| Crystal | Case | Theory | Remark | Result |
|---|---|---|---|---|
| α-cristobalite SiO2(101) with 4.9 single silanols per nm² | band of the Si-O stretch of O bonded to Hf and Si (mixed with the Hf-O stretch of O bonded to Hf and Si; one mode per cell) at the reacting site after the step O-Hf(NEtMe)(OH)2* + H2O → O-Hf(OH)3* + HNEtMe (earlier: Hf(NEtMe)4 binds at O-H and loses NEtMe as HNEtMe, then H2O replaces the grafted group's NEtMe with OH, releasing HNEtMe (twice)), 1.6 nm² cell | r2SCAN+rVV10 | the product may have lower forms | average bond length for the stretching mode 1.608 Å; Cartesian spring constant between the bonded atoms along the internuclear axis 26.6 eV/Å²; relative weight of the specified vibration in the band 53 % |
| Ru(0001) (clean) | band of the Si-F stretch of F bonded to Si (mixed with the Si-F stretch of F bonded to Ru and Si; the lower in wavenumber of 2 such; one mode per cell) at the reacting site before the step F* + SiF3* → SiF4 (earlier: SiF4 dissociates at its bond to F), 1.0 nm² cell | DFT (PBEsol) | - | average bond length for the stretching mode 1.650 Å |
| β-Si3N4(0001) with 6.0 NH2 and 6.0 NH per nm² | band of the Mo-N stretch of N bonded to Mo and Si (mixed with the Si-N stretch of N bonded to Mo and Si; twist of NH2 bonded to two Si; one mode per cell) at the reacting site before the step N-MoCl4* + NH3 → N-MoCl3(NH2)* + HCl (earlier: MoCl5 binds at N-H and loses Cl as HCl; one surface proton had also moved), 1.5 nm² cell | rev-vdW-DF2 | - | average bond length for the stretching mode 1.737 Å |
| Si(100)-(2×1) with 0.5 ML OH and 0.5 ML H (one of each on every dimer, OH all on one side of the row) | band of the symmetric Si-O stretch of O bonded to two Si (mixed with the symmetric Si-C stretch of CH3 bonded to Si; one mode per cell) at the reacting site after the step O-H* + SiMe3(NMe2) → O-SiMe3* + HNMe2, 1.2 nm² cell | DFT (PBEsol) | the product may have lower forms | average bond length for the stretching mode 1.664 Å |
| OH-covered monoclinic HfO₂(-111) (2.3 terminal OH nm⁻², 2.3 bridging OH nm⁻²) | band of the O-H stretch of hydrogen-bonded OH bonded to two Hf (the higher in wavenumber of 2 such; one mode per cell) at the reacting site after the step O-H* + Si2Cl6 → O-Si(SiCl3)Cl2* + HCl (SiCl3 = trichlorosilyl), 1.3 nm² cell | rev-vdW-DF2 | the product may have lower forms | average bond length for the stretching mode 0.993 Å |
| (2×1)-O on Mo(110), 0.5 ML, threefold hollow adsorption | band of the antisymmetric C-H stretch of CH3 bonded to Si (6 modes per cell) at the reacting site after the step SiMe3(NMe2) → SiMe3* + NMe2*, 1.1 nm² cell | r2SCAN+rVV10 | the product may have lower forms | average bond length for the stretching mode 1.094 Å; Cartesian spring constant between the bonded atoms along the internuclear axis 30.1 eV/Å² |